r2SCANh run on Li4CuAlSe4 (P-42m, no. 111) finished: V/N = 20 Å³/atom
r2SCAN+rVV10 run on La2Os2I (P63/mmc, no. 194) finished: V/N = 29 Å³/atom
PBEsol run on Ti3Mn (Pm-3n, no. 223) finished: V/N = 15 Å³/atom
r2SCAN+rVV10 run on KCr3As3 (P21/m, no. 11) finished: V/N = 22 Å³/atom
r2SCAN run on WCrB4 (P6/mmm, no. 191) finished: V/N = 8 Å³/atom
r2SCAN run on NdZrAs (P4/nmm, no. 129) finished: V/N = 24 Å³/atom
r2SCAN run on KCaZr2F11 (Immm, no. 71) finished: V/N = 15 Å³/atom
r2SCAN+rVV10 run on NaAlP8 (C2) finished: V/N = 19 Å³/atom